DFT results

We ran transition-state theory on rev-vdW-DF2 on r²SCAN+rVV10 geometries on a single Cl atom on pristine freestanding graphene (remark: not checked against measurements; bonds of the sheet break open; the atom probably desorbs more easily than it passes; rough, by a factor of ten or more; no tunnelling) and found that its log10 of the rate of crossing the barrier through the sheet in s⁻¹ (from where it lands, 25 °C) is -209.8 and its log10 of the rate of crossing the barrier through the sheet in s⁻¹ (from where it lands, 400 °C) is -87.0.
We ran transition-state theory on r²SCAN+rVV10 on a free-standing graphene sheet with one F atom on it and a V_6 pore (one missing hexagon) whose 6 edge atoms are replaced by N (remark: not checked against measurements; rough, by a factor of ten or more; no tunnelling) and found that its log10 of the rate of crossing the barrier through the sheet in s⁻¹ (from where it lands, 25 °C) is 0.0, its log10 of the prefactor for crossing the barrier through the sheet in s⁻¹ (from where it lands, 25 °C) is 14.2, its log10 of the rate of crossing the barrier through the sheet in s⁻¹ (from where it lands, 400 °C) is 7.7 and its log10 of the prefactor for crossing the barrier through the sheet in s⁻¹ (from where it lands, 400 °C) is 14.0.